[MACE-MPA-0+D3(BJ) (machine-learned potential)] AlPSSe3 [P1]: volume = 24.5 A^3/atom
[HLE17] NaNbS2 [P-6m2]: effective mass of electrons = 0.74 m_0
[DFT (r2SCAN)] Ir3O8Ta [R-3]: DOS within ~0.4 eV of EF = 0.398 states/eV per atom, GH = 136.0 GPa, polycrystalline Young's modulus (Hill) = 356.7 GPa, elastic stiffness c11 = 510.8 GPa, elastic stiffness c12 = 189.8 GPa, elastic stiffness c13 = 254.5 GPa
[DFT (PBEsol)] Hf2Pt2Co2ZnGa [P-4m2], +2.25% uniaxial strain along [110]: lattice parameter a = 4.397 angstrom, cell parameter along the c axis = 6.076 angstrom, theoretical density = 14.15 g/cm3, average nearest-neighbor distance = 2.669 angstrom, minimum first-shell coordination distance d_min of Hf = 2.665 angstrom, maximum first-shell Hf–neighbour separation r_max = 2.680 angstrom
[OFR2] AuTl [Pnma]: formation enthalpy = -0.04 eV per atom
[DFT (PBEsol)] ordered Ba0.5Ca0.5Mn2As2 [Pm], +2% (001) biaxial strain, out-of-plane dimension fixed: DOS within ~0.2 eV of EF = 0.736 states/eV per atom, spin polarization P close to the Fermi level = 2.91 %, max. atomic spin moment ms = 3.150 Bohr magnetons, elastic strain energy = 5.277 meV per atom, avg. in-plane stress (+ = tension) = 1.988 GPa
[M06-SX] TiPt2S5Se [P3m1], +1% biaxial strain in the (0001) plane: computed VBM–CBM gap = 0.90 eV
[DFT (r2SCAN)] Cd2O5U [C2/c], +2% (001) biaxial strain: minimum optical phonon frequency ω_min at the Γ point (imaginary modes negative) = 45.35 cm-1, average electronic part of the relative permittivity = 4.544, isotropically averaged refractive index n(λ → ∞) = 2.132
[EAM (force field)] MgPd2Zr [Fm-3m]: longitudinal wave velocity of the polycrystalline aggregate = 4.894 km/s, transverse wave speed cT in a polycrystalline solid = 2.128 km/s, elastic Debye temperature θD = 271.8 K
[r2SCAN+rVV10] FMnS5 [C2]: DOS within ~0.2 eV of EF = 0.286 states/eV per atom, spin polarization P close to the Fermi level = 29.07 %, max. atomic spin moment ms = 3.938 Bohr magnetons
[HSE12] cyclododecasulfur (sulphur), +1.6% (010) biaxial strain: computed VBM–CBM gap = 3.57 eV [lab value: unstrained S (native sulfur, Fddd): band gap 2.6 eV (approximate)]
[r2SCAN-L] Cl6Cs2NaSm [Fm-3m]: DOS within ~0.2 eV of EF = 0.874 states/eV per atom, spin polarization P close to the Fermi level = 100 %, max. atomic spin moment ms = 5.022 Bohr magnetons
[DFT (PBEsol)] AlFeSe4Sr [P4/nbm], at a pressure of 1 GPa: volumetric change = -2.917 %
[OFR2] AlAuGe2V4 [P-6m2]: DOS within ~0.2 eV of EF = 1.010 states/eV per atom
[SevenNet-0 (machine-learned potential)] Cs3FO4Te [I4/mcm]: volume = 25.4 A^3/atom
[SevenNet-l3i5 (machine-learned potential)] Co7Ni2Pd [P3m1]: minimum optical phonon frequency ω_min at the Γ point (imaginary modes negative) = 38.91 cm-1